Simulation summary

When LiMgPtGe (F-43m, No. 216) is calculated with r²SCAN, the crystallographic density Dx is 8.36 g/cc, the signed distance to the hull of all other phases (positive above) is -10 meV atom⁻¹, the E_coh per atom is 3.86 eV per atom and the total DOS at the Fermi energy is 0.28 per eV per atom. We ran r2SCAN+rVV10 on Nb3Mo3AlSn (Pmm2, No. 25) and found that its magnetic moment is 0.00 μ_B/atom. We ran r²SCAN on Re3Fe13 (Amm2, No. 38) and found that its magnetic moment is 1.99 μ_B/atom. When Co3Al3Si4 (Im-3m) is calculated with r²SCAN, the product λ⟨ω²⟩ of EPC constant and mean square phonon frequency in r2SCAN, with any SOC correction is 285 meV² and the ω_log (r2SCAN, with any SOC correction) is 23.3 meV.